Calculated properties

[r2SCAN shifted to the HSE06 gap] YRuO4 (P21/c): calculated absorption edge offset above E_g = 0.08 eV, energy at which direct absorption first reaches 10 per micrometre = 2.32 eV, coefficient of direct absorption for 589 nm light = 2.4 per μm, maximum theoretical PV efficiency for a 0.5-micrometer-thick absorber (direct absorption only) = 22.4 %
[r2SCAN+U shifted to the HSE06 gap] Li2Fe3VO8 (R-3m): calculated absorption edge offset above E_g = 0.05 eV, energy at which direct absorption first reaches 10 per micrometre = 2.50 eV, coefficient of direct absorption for 589 nm light = 0.00 per μm, maximum theoretical PV efficiency for a 0.5-micrometer-thick absorber (direct absorption only) = 15.6 %
[r2SCAN shifted to the HSE06 gap] Cu2Ac2O5 (C2/m): calculated absorption edge offset above E_g = 0.30 eV, energy at which direct absorption first reaches 10 per micrometre = 3.11 eV, coefficient of direct absorption for 589 nm light = 0.00 per μm, maximum theoretical PV efficiency for a 0.5-micrometer-thick absorber (direct absorption only) = 3.0 %
[r2SCAN+rVV10 shifted to the HSE06 gap] NbKRbBr6 (P-31c): calculated absorption edge offset above E_g = 0.12 eV, energy at which direct absorption first reaches 10 per micrometre = 3.42 eV, coefficient of direct absorption for 589 nm light = 0.00 per μm, maximum theoretical PV efficiency for a 0.5-micrometer-thick absorber (direct absorption only) = 10.3 %
[r2SCAN shifted to the HSE06 gap] tetragonal AGS: calculated absorption edge offset above E_g = 0.14 eV, energy at which direct absorption first reaches 10 per micrometre = 3.53 eV, coefficient of direct absorption for 589 nm light = 0.00 per μm, maximum theoretical PV efficiency for a 0.5-micrometer-thick absorber (direct absorption only) = 14.2 %
[r2SCAN shifted to the HSE06 gap] VTiNaS4 (Cm): calculated absorption edge offset above E_g = 0.04 eV, energy at which direct absorption first reaches 10 per micrometre = 1.13 eV, coefficient of direct absorption for 589 nm light = 37 per μm, maximum theoretical PV efficiency for a 0.5-micrometer-thick absorber (direct absorption only) = 31.0 %
[r2SCAN shifted to the HSE06 gap] ReK2N3 (Cmcm): calculated absorption edge offset above E_g = 0.25 eV, energy at which direct absorption first reaches 10 per micrometre = 1.93 eV, maximum theoretical PV efficiency for a 0.5-micrometer-thick absorber (direct absorption only) = 23.3 %
[r2SCAN shifted to the HSE06 gap] Eu3BiO7 (P-1): calculated absorption edge offset above E_g = 0.04 eV, energy at which direct absorption first reaches 10 per micrometre = 2.64 eV, coefficient of direct absorption for 589 nm light = 0.00 per μm, maximum theoretical PV efficiency for a 0.5-micrometer-thick absorber (direct absorption only) = 10.8 %
[r2SCAN+U shifted to the HSE06 gap] FeLa2CaO6 (C2/m): calculated absorption edge offset above E_g = 0.20 eV, energy at which direct absorption first reaches 10 per micrometre = 3.04 eV, coefficient of direct absorption for 589 nm light = 0.00 per μm, maximum theoretical PV efficiency for a 0.5-micrometer-thick absorber (direct absorption only) = 11.7 %
[r2SCAN+U shifted to the HSE06 gap] zircon-type cerium(III) vanadate: calculated absorption edge offset above E_g = 0.43 eV, energy at which direct absorption first reaches 10 per micrometre = 2.71 eV, coefficient of direct absorption for 589 nm light = 0.014 per μm, maximum theoretical PV efficiency for a 0.5-micrometer-thick absorber (direct absorption only) = 10.4 %
[r2SCAN+rVV10 shifted to the HSE06 gap] AgBS2 (C2/c): calculated absorption edge offset above E_g = 0.42 eV, energy at which direct absorption first reaches 10 per micrometre = 3.45 eV, coefficient of direct absorption for 589 nm light = 0.00 per μm, maximum theoretical PV efficiency for a 0.5-micrometer-thick absorber (direct absorption only) = 5.5 %
[r2SCAN+rVV10 shifted to the HSE06 gap] VSr2S4 (Pnn2): calculated absorption edge offset above E_g = 0.01 eV, energy at which direct absorption first reaches 10 per micrometre = 1.82 eV, coefficient of direct absorption for 589 nm light = 13 per μm, maximum theoretical PV efficiency for a 0.5-micrometer-thick absorber (direct absorption only) = 25.9 %